r2SCAN+U+rVV10 run on monoclinic CuMnCl5 in #15 finished: n(Cu 3d) per atom summed over filled states = 9.3, mean energy of the filled copper 3d states measured from the valence band edge = -4.03 eV, n(Mn 3d) per atom summed over filled states = 5.1, mean energy of the filled manganese 3d states measured from the valence band edge = -4.14 eV, n(Cl 3p) per atom summed over filled states = 5.5, mean energy of the filled chlorine 3p states measured from the valence band edge = -2.66 eV